clean Cu(111) vs. amorphous Ta₂O₅ with 4.7 OH/nm², initial uptake of HfCl4 after the inhibitor acetylacetone (enol) (100 Pa; a full layer wherever it stays), precursor partial pressure 10 Pa by transition-state theory on r2SCAN+rVV10 (no better than guessing on published processes) (remark: this method missed its lab check on sticking probabilities; first steps on ideal surfaces, not a film's selectivity; one patch of a glass that a learned potential made; the slab has a lower form; this approach missed its lab check on selectivity; uptake on Cu(111) may be too high) -> log10 of the ratio of the uptake rate on Cu(111) to that on Ta₂O₅ at 150 °C 0.0